Computed values

* GaCdSbSe (11-20) surface in R3m, No. 160, film 19.4 angstroms in thickness: HISS+SOC ionization energy 5.3 eV
* Hg4CdSSe4 (100) surface in I-4m2, No. 119, film 4.3 angstroms in thickness: HISS ionization energy 6.2 eV
* RhCs2F4Cl2 (100) surface in I4/mmm, No. 139, film 6.9 angstroms in thickness: WC ionization energy 5.8 eV
* InAl3As2Sb2 in P3m1, (11-20) surface, 4.2 Å film: HSE06 hybrid DFT ionization energy 5.8 eV
* aluminum thiophosphate in C2/m, No. 12, atomically thin sheet, thickness of 3 layers: r2SCAN+D4 ionization energy 6.4 eV
* AgMgRbTe2 (100) surface in I-4m2, No. 119, film 9.0 angstroms in thickness: DFT (PBEsol) ionization energy 4.2 eV
* stannite InZn2CuS4 (100) surface, film 10.8 angstroms in thickness: HLE16 ionization energy 6.4 eV
* BiHgCsF6 (11-20) surface in P312, No. 149, film 12.5 angstroms in thickness: DFT-LDA ionization energy 6.6 eV
* yttrium fluoroselenide (11-20) surface in P63/mmc, No. 194, film 7.9 angstroms in thickness: rev-vdW-DF2 ionization energy 5.8 eV
* magnesium acetylide (100) surface in P42/mnm, No. 136, film 7.8 angstroms in thickness: HSE06 hybrid DFT ionization energy 7.1 eV
* bismuth telluride, neutral Te-site vacancy (site 3 of 3) in a sheet, supercell of 30 atoms: r2SCAN meta-GGA ionization energy 5.0 eV
* LiO in Pnma, (001) surface, 15.4 Å film: r2SCAN+rVV10 ionization energy 4.2 eV